First-principles data

formula & case & method & remark & result \\
\hline
clean (001)-oriented C54 TiSi₂ surface & surface Ti atom (bonded to 7 Si, and to O of the adsorbate; level with the adsorbate-free surface's top heavy atom) beside intact adsorbed HCHO, coverage 0.64 per nm² & r2SCAN ΔSCF on r2SCAN+rVV10 geometries & its lab check passed, but had no case like this; the thin slab distorts; the surface is metastable, as it has a lower form; its calibration, in a metal, may not carry over & core-level Ti 2p3/2 binding energy (from the Fermi level, calibrated to one measured line) 453.93 eV \\
Ir(111) with a quarter monolayer of O adsorbed at fcc hollows in a (2×2) pattern & Ti atom (bonded to 4 I, and to O and 2 Ir of the surface) of intact adsorbed TiI4, coverage 0.98 per nm² & r2SCAN ΔSCF on r2SCAN+rVV10 geometries & its lab check passed, but had no case like this; its calibration, in a metal, may not carry over; at best metastable, as a reacted form is lower; a bond of the surface opens; less sure for a transition metal in a compound & core-level Ti 2p3/2 binding energy (from the Fermi level, calibrated to one measured line) 454.79 eV \\
clean TiN(100) slab & surface Ti atom (bonded to 5 N, and to N of the adsorbate; 0.1 Å above the adsorbate-free surface's top heavy atom; one of 4 alike) beside the adsorbed product of the step Hf(NMe2)3* → Hf(NMe2)2* + NMe2* (earlier: Hf(NMe2)4 dissociates at its bond to NMe2), coverage 0.86 per nm² & RPBE ΔSCF on r2SCAN+rVV10 geometries & its lab check passed, but had no case like this; the program warned about the relaxation's electronic state; its calibration, in a metal, may not carry over; the product may have lower forms & core-level Ti 2p3/2 binding energy (from the Fermi level, calibrated to one measured line) 454.84 eV \\
OH/H-terminated Si(100)-(2×1) (one of each per dimer, all OH on the same side of the dimer row) & Ti atom (bonded to 4 Br, and to O of the surface) of intact adsorbed TiBr4, coverage 0.85 per nm² & r2SCAN ΔSCF on r2SCAN+rVV10 geometries & its lab check passed, but had no case like this; the surface is metastable, as it has a lower form; its calibration, in a metal, may not carry over; less sure, as electrons probably drifted into a level that the hole pulls down; less sure for a transition metal in a compound & core-level Ti 2p3/2 binding energy (from the vacuum level of the adsorbate-free surface, calibrated to one measured line) 461.34 eV \\
amorphous SiO2 between TiN(001) electrodes with 1.7 more O per nm² & Ti atom (bonded to 5 N at 2.06 to 2.15 Å and 1 O at 2.12 Å; bonded to the added O; 2.2 Å into the electrode from the electrode's outer plane) at O on N's site (in the electrode's outer plane) in a stack & PBEsol ΔSCF on r2SCAN geometries & atoms' shifts narrowly missed their lab check; one small model of the interface & core-level Ti 2p3/2 binding energy (from the Fermi level, calibrated to one measured line) 455.71 eV; core-level Ti 2p binding-energy shift (relative to the mean line inside the electrode without the defect) 0.16 eV; initial-state part of the Ti 2p shift (relative to the mean line inside the electrode without the defect) 0.20 eV; final-state (screening) part of the Ti 2p shift (relative to the mean line inside the electrode without the defect) -0.04 eV \\
bare Ti(0001) & surface Ti atom (bonded to H and 9 Ti; 0.1 Å below the adsorbate-free surface's top heavy atom) beside reacted HCOOH (split into CHO2 (on Ti) and H (on Ti)), coverage 0.84 per nm² & r2SCAN ΔSCF on r2SCAN+rVV10 geometries & its lab check passed, but had no case like this; other products may be lower & core-level Ti 2p3/2 binding energy (from the Fermi level, calibrated to one measured line) 453.52 eV; core-level Ti 2p3/2 binding-energy shift (relative to the substrate's own line) -0.20 eV; initial-state part of the Ti 2p3/2 shift (relative to the substrate's own line) -0.11 eV; final-state (screening) part of the Ti 2p3/2 shift (relative to the substrate's own line) -0.09 eV \\
(001)-oriented monoclinic HfO₂ between (001)-oriented Ti₃AlC electrodes & Ti atom (bonded to 1 C at 2.08 Å, 4 Al at 2.77 to 2.92 Å and 4 Ti at 2.88 to 2.98 Å; 3.3 Å from the defect's centre; 4.1 Å into the electrode from the electrode's outer plane) at Cl on C's site (0.8 Å into the electrode from the electrode's outer plane) in a stack & LAK ΔSCF on r2SCAN geometries & atoms' shifts narrowly missed their lab check; one small model of the interface; includes a wider rearrangement of the stack; the stack's own moments are left out & core-level Ti 2p3/2 binding energy (from the Fermi level, calibrated to one measured line) 453.97 eV; core-level Ti 2p binding-energy shift (relative to the mean line inside the electrode without the defect) -0.14 eV \\
bare rutile TiO2(110) & surface Ti atom (bonded to 5 O, and to O of the adsorbate; 1.3 Å below the adsorbate-free surface's top heavy atom; one of 2 alike) beside reacted HCOOH (split into CHO2 (on Ti) and H (on O)), coverage 0.87 per nm² & HSE06 ΔSCF on r2SCAN+rVV10 geometries & its calibration, in a metal, may not carry over; other products may be lower; less sure, as electrons probably drifted into a level that the hole pulls down; less sure for a transition metal in a compound & core-level Ti 2p3/2 binding energy (from the vacuum level of the adsorbate-free surface, calibrated to one measured line) 464.32 eV \\